First-principles data

With DFT (r2SCAN), we obtain for AgBiO2 [R-3m] a formation energy from the elements of -0.76 eV per atom.